Ga3BP4 (space group #160), +2% uniaxial deformation along [0001], cell otherwise fixed by DD-r2SCANH => calculated band gap 1.60 eV